Computed values

1. Ba$_{3}$W$_{2}$O$_{9}$ (R$\bar{3}$c), Cs incorporated on the Ba sublattice, substitution level 1/6: GGA-PBEsol total spin moment per cell 1 Bohr magnetons, largest local spin magnetic moment μ$_{spin}$ 0.277 Bohr magnetons
2. ScAuO$_{3}$ (Cmmm), neutral missing Sc atom, calculated in a cell of 30 atoms: GGA-PBEsol (remark: doubtful: the moment doesn't fit the electron count, so bands are partly filled on this k-mesh) total spin moment per cell 2.74 Bohr magnetons, largest local spin magnetic moment μ$_{spin}$ 0.402 Bohr magnetons